DFT results

## one Cl atom replacing one O atom in a-InGaZnO4, where the host O had one 1.82 Å bond to Ga and two bonds to In of 2.10 and 2.11 Å
HSE06 (relaxed in HSE06) results
remark: a learned potential made the glass; not checked against measurements; one site in one model
reaction energy of filling the O vacancy (negative if favourable) (from ½Cl2, charge 0 when empty and +1 when filled, Fermi level at the conduction band minimum): -2.33 eV
reaction energy of filling the O vacancy (negative if favourable) (from ½Cl2, charge +2 when empty and +1 when filled, Fermi level at the conduction band minimum): -2.68 eV